A (10-11) slab of trigonal ThNa2As2 [P-3m1] (13.7 Å film) was studied in r2SCAN+SOC (remark: doubtful: it includes the strain energy of another functional's geometry), where its γ_surf equals 1.44 J/m².
The (111) surface of L12 ZrAl3 [Pm-3m] (4.7 Å film) was studied in PET-OMat-S (machine-learned potential), where its γ_surf equals 1.24 J/m².
The (110) surface of Ca3ZrPd4 [P4/mmm] (4.8 Å film) was studied in MACE-MPA-0 (machine-learned potential), where its γ_surf equals 0.71 J/m².
Within HSE, the (10-10) surface of Pt8Ag [P-31m] (8.3 Å film) (remark: doubtful: it includes the strain energy of another functional's geometry) is found to have a γ_surf of 2.10 J/m².